{"formula": "GaIn2N3", "sg": "P-3m1", "case": "(10-10) surface plane, 8.3 Å thick film", "xc": "PBEsol", "surface energy [J/m²]": 1.9}
{"formula": "V3C", "sg": "Pnma", "case": "(010) surface plane, 16.4 Å thick film", "xc": "r²SCAN", "surface energy [J/m²]": 3.2}
{"formula": "CaKRbH4", "sg": "I4mm", "case": "(100) surface plane, 4.4 Å thick film", "xc": "HSE06", "surface energy [J/m²]": 0.3}
{"formula": "Ta2SrO6", "sg": "P-31m", "case": "(11-20) surface plane, 5.3 Å thick film", "xc": "r²SCAN", "surface energy [J/m²]": 0.8}
{"formula": "Ta2W5", "sg": "R-3m", "case": "(0001) surface, 12.9 Å film", "xc": "r²SCAN", "surface energy [J/m²]": 3.7}
{"formula": "Nb2Pt", "sg": "I4/mcm", "case": "(101) surface, 10.0 Å film", "xc": "r²SCAN", "surface energy [J/m²]": 2.5}
{"formula": "Ga2Cu3NiHf2", "sg": "P3m1", "case": "(11-20) surface plane, 10.3 Å thick film", "xc": "r²SCAN+rVV10", "surface energy [J/m²]": 2.3}
{"formula": "Rh3Cu", "sg": "P-6m2", "case": "(11-20) surface, 6.7 Å film", "xc": "PET-MAD-S 1.6 (machine-learned potential)", "surface energy [J/m²]": 2.4}
{"formula": "GaPd2Sc2", "sg": "Immm", "case": "(100) surface plane, 8.5 Å thick film", "xc": "PBEsol", "surface energy [J/m²]": 1.6}
{"formula": "Ni2PtCo", "sg": "I4/mmm", "case": "(100) surface plane, 5.4 Å thick film", "xc": "PET-OMat-S (machine-learned potential)", "surface energy [J/m²]": 2.2}
{"formula": "Ca2Rh2Sb", "sg": "C2/c", "case": "(100) surface, 4.8 Å film", "xc": "PBEsol", "surface energy [J/m²]": 1.2}
{"formula": "CaGa2Sn", "sg": "Pnma", "case": "(100) surface, 10.7 Å film", "xc": "HISS", "remark": "doubtful: it includes the strain energy of another functional's geometry", "surface energy [J/m²]": 0.7}
{"formula": "Y3FeAg", "sg": "P21/m", "case": "(010) surface, 7.6 Å film", "xc": "PBEsol", "surface energy [J/m²]": 1.1}
{"formula": "Pt2ZrSi2", "sg": "P4/nmm", "case": "(100) surface plane, 5.8 Å thick film", "xc": "PET-OMat-S (machine-learned potential)", "surface energy [J/m²]": 1.6}
{"formula": "Ni3InAl2", "sg": "P4/mmm", "case": "(110) surface, 6.2 Å film", "xc": "GAM", "remark": "doubtful: it includes the strain energy of another functional's geometry", "surface energy [J/m²]": 1.7}
{"formula": "Os2CeSi2", "sg": "I4/mmm", "case": "(100) surface plane, 6.2 Å thick film", "xc": "PBEsol", "surface energy [J/m²]": 2.6}
{"formula": "PdSc2Si2", "sg": "P4/mbm", "case": "(100) surface plane, 6.3 Å thick film", "xc": "HSE06", "remark": "doubtful: it includes the strain energy of another functional's geometry", "surface energy [J/m²]": 1.7}
{"formula": "Zn3PtBa", "sg": "Cmc2_1", "case": "(010) surface plane, 12.0 Å thick film", "xc": "HISS", "remark": "doubtful: it includes the strain energy of another functional's geometry", "surface energy [J/m²]": 0.5}
{"formula": "In2Cu2Sb", "sg": "C2/m", "case": "(100) surface plane, 8.6 Å thick film", "xc": "MACE-MPA-0 (machine-learned potential)", "surface energy [J/m²]": 0.3}
{"formula": "Ag4CaP2", "sg": "P4_2/mnm", "case": "(001) surface plane, 6.1 Å thick film", "xc": "r²SCAN", "surface energy [J/m²]": 0.9}
{"formula": "AgSbSe3", "sg": "C2/m", "case": "(100) surface plane, 13.6 Å thick film", "xc": "PBEsol", "surface energy [J/m²]": 0.3}
{"formula": "NiCo2Hf3Si3", "sg": "P3m1", "case": "(11-20) surface plane, 7.9 Å thick film", "xc": "r²SCAN+rVV10", "surface energy [J/m²]": 2.2}
{"formula": "Zn2CuP2O8", "sg": "P-1", "case": "(001) surface plane, 6.1 Å thick film", "xc": "r²SCAN+D3(BJ)", "surface energy [J/m²]": 0.5}
{"formula": "CdSb2", "sg": "P-3m1", "case": "(0001) surface plane, 21.9 Å thick film", "xc": "sX-LDA", "remark": "doubtful: it includes the strain energy of another functional's geometry", "surface energy [J/m²]": 1.0}